Task: estimate the DD-r2SCAN result for the In–Ga complex (In_Ge–Ga_Ge) in Ge (total magnetic moment 1 μB for q = -1 and 0 μB for q = -2) (remark: the pair isn't bound at some charges; such values missed their lab check).
Answer: effective phonon energy ħΩ in charge state -1, along the -1/-2 configuration coordinate 15 meV, reorganization energy in charge state -2, from the optimized geometry of charge state -1 0.14 eV, S (q = -2, from the q = -1 geometry) 7.9, effective phonon energy ħΩ in charge state -2, along the -1/-2 configuration coordinate 18 meV and emission bandwidth at 0 K for electron capture by a center of charge -1 0.12 eV

Task: estimate the HSE06 result for a Si atom (bonded to 4 N at 1.66 to 1.85 Å; 2.8 Å from the defect's centre; 4.5 Å into the amorphous Si3N4 from the other interface) at a Si dangling bond (backed by three N) with Sb in place of the Si (charge +1; spin moment 1 μB; 6.7 Å into the amorphous Si3N4 from the interface) in a stack of SiO2/Si3N4 interface (remark: one small model of the interface).
Answer: IAO-derived net atomic charge q(Si) in the ground state 1.44 e

Task: estimate the r²SCAN result for Ar bound to the N vacancy in MoN in Pnma, #62 (Ar adjacent to 6 Mo and 8 N).
Answer: Bader charge on Ar -0.33 e and Bader atomic volume of argon 12.5 Å³

Q: What does harmonic transition-state theory on RPBE//rev-vdW-DF2 give for the reaction SiH3Cl* → SiH2Cl* + H* on Si-terminated NbSi2(10-12) precovered with 13.7 Si per nm² (1.53 nm² cell) (remark: the surface itself rearranges; the layer has a lower arrangement that the search missed)?
A: The lg(k_rev/s⁻¹) at 300 °C, site-normalised, unit coverages is -1.3.

Q: What does HSE06 give for the P–P complex (P_Si–P_Si) in ZrSiO4 in I41/amd, #141 (charge +1, spin 1/2, about Cs symmetry, nucleus: O with 1 Si at 1.61 Å and 2 Zr at 2.19 to 2.21 Å, 2.21 Å from the atom with the most spin, mean of 2 alike) (remark: this charge is never the stable one)?
A: The oxygen-17 hyperfine interaction tensor eigenvalue closest to zero is 1.71 MHz, the ¹⁷O principal hyperfine coupling constant (middle by magnitude) is 7.71 MHz, the ¹⁷O principal hyperfine coupling constant (largest in magnitude) is 8.19 MHz and the core-polarisation term of the isotropic ¹⁷O HFCC is 0.78 MHz.

Q: What does r2SCAN+rVV10 give for a C atom (bonded to N and 2 C; C-N 1.36 Å, C-C 1.40 to 1.41 Å) of intact adsorbed benzotriazole on clean anatase TiO2(101) surface (areal coverage of 0.86 per square nanometer)?
A: The height relative to the topmost heavy atom of the surface before adsorption is 3.3 angstrom.

Q: What does r2SCAN on HSE06 geometries give for Al on La's site next to a vacancy of O in hexagonal La2O3 in P-3m1 (charge +1, spin 1/2, on the O site with 6 La at a mean 2.73 Å, about Cs symmetry, nucleus: Al with 4 O at 1.80 to 1.81 Å, part of the defect, 6.01 Å from the atom with the most spin) (remark: the isotropic part lacks core polarization)?
A: The isotropic ²⁷Al HFCC is -1.59 MHz and the b(²⁷Al) = (A∥ − A_iso)/2 is 0.29 MHz.

Q: What does r2SCAN ΔSCF on r2SCAN+rVV10 geometries give for an F atom (in C2HF3O2; bonded to C; one of 3 alike) of reacted CF3COOH (turned into C3H4F3O2 (with CH3 from the slab, on Si)) on amorphous SiO2 (OSiMe3: 2.1 nm⁻², OH: 2.1 nm⁻²) (areal coverage of 0.69 per square nanometer) (remark: its lab check passed, but had no case like this; one small patch, and a learned potential made the glass; the surface is metastable, as it has a lower form; other products may be lower)?
A: The EB(F 1s) (adsorbate-free surface E_vac = 0, calibrated to one experimental line) is 692.96 eV.